Simulation summary

When the gas-phase reaction InBr3(PH3) → InBr3 + PH3 is calculated with PBE0-D3(BJ), the R(In-P_LG) in the reactant, LG = leaving group is 2.710 angstrom, the total Wiberg-Mayer bond order to the leaving ligand is 0.49, the reciprocal of the compliance constant of the bond that breaks is 54 N/m, the sum of Bader atomic charges over the leaving ligand in the reactant is 0.19 e and the De (frozen fragment geometries) is 92 kJ mol⁻¹.